Calculated properties

[r2SCAN+U with independent particles and HSE06's gap] ferrous oxide [Immm, #71], gap: HSE06, wavelength: 589, thickness: 500: spread of the absorption onset energy E_onset between polarisations = 0.70 eV, absorption coefficient at 589 nm = 0.00 per μm, theoretical maximum solar cell efficiency for a film 500 nm thick = 2.4 %, electronic contribution to the relative permittivity at the independent-particle level = 4.76 [measured: FeO (Fm-3m): electronic permittivity 11.13 (298 K, IR reflectivity)]
[DFT-r2SCAN] Ca4IrAlSi2 (calcium iridium aluminum silicide) [I4/mcm, #140]: crystallographic density Dx = 4.05 g/cc, energy relative to competing phases = 208 meV atom⁻¹, cohesive energy = 4.02 eV/atom, electronic density of states at the Fermi level N(EF) = 0.27 per eV per atom
[DFT-r2SCAN] Mo-Mn compound MoMn [Fd-3m, #227], (111) surface plane: specific surface energy = 2.78 J m⁻²
[DFT-r2SCAN] Os5Ir2B7 (osmium iridium boride) [P-6m2, #187]: enthalpy of formation = -0.24 eV/atom
[DFT-r2SCAN] V-Pd-Au compound V2Pd4Au [C2/m, #12]: enthalpy of formation = -0.27 eV/atom
[r2SCAN+rVV10] CuMnVSe4 (copper manganese vanadium selenide) [Imma, #74]: crystallographic density Dx = 5.79 g/cc, energy relative to competing phases = 2 meV atom⁻¹, cohesive energy = 4.07 eV/atom, electronic density of states at the Fermi level N(EF) = 0.34 per eV per atom
[DFT-r2SCAN] Ge1 N2 Zn2 [P21, #4]: crystallographic density Dx = 6.30 g/cc, energy relative to competing phases = 57 meV atom⁻¹, cohesive energy = 3.49 eV/atom, electronic density of states at the Fermi level N(EF) = 0.05 per eV per atom
[r2SCAN+rVV10] Cd1 Cl3 I2 (10-1) surface [P-1, #2]: specific surface energy = 0.19 J m⁻²